r2SCAN meta-GGA gives a titanium-on-silicon substitution (TiSi) in beta-Si3N4 (net spin 0 μB at charge 0 and 1 μB at charge -1) (remark: such values missed their lab check) a luminescence band width at 0 K for capture of an electron by the defect with charge 0 of 0.55 eV and a PL FWHM (0 K, hole capture, initial charge -1) of 0.56 eV.
DD-r2SCAN predicts that interstitial hafnium (Hf_{i}) in baddeleyite-type HfO2 (net spin 0 μB at charge +2 and 1 μB at charge +1) (remark: a lower electronic state was found; the host also self-traps holes; such values missed their lab check) has a PL FWHM (0 K, hole capture, initial charge +1) of 0.46 eV.
HISS predicts that a chromium-on-aluminum substitution (CrAl) in sapphire (Al2O3) (net spin 3 μB at charge 0 and 4 μB at charge -1) (remark: such values missed their lab check) has a PL FWHM (0 K, hole capture, initial charge -1) of 0.81 eV.
HSE06 hybrid DFT predicts that S on O's site next to a vacancy of O in α-quartz SiO2 (space group P3221) (net spin 1 μB at charge -1 and 0 μB at charge -2, in a metastable form at charge -2) (remark: the same atoms are lower as another defect; one charge would lose its carrier to a band; such values missed their lab check) has a PL FWHM (0 K, hole capture, initial charge -2) of 0.67 eV.